First-principles data

wurtzite gallium nitride, +2.25% shear deformation between [11-20] and [1-100] by HSE06 -> calculated direct band gap 3.132 eV; vs lab value: unstrained GaN (P63mc): band gap = 3.4 eV (bulk)